Computed values

Task: estimate the PET-OMAD-S (machine-learned potential) result for InBSb2 [P3m1, No. 156].
Answer: mean atomic volume 25.0 Å³/atom